{"formula": "NbMoS4", "sg": "R3m, no. 160", "case": "at 1.5 GPa", "xc": "GFN1-xTB (tight binding)", "cell volume per atom [Å^3/atom]": 16.3}